Computed values

Q: What does DFT-LDA give for Be5CoO6 in Cm (remark: not the ground state)?
A: The net magnetization is 0.25 μ_B/atom.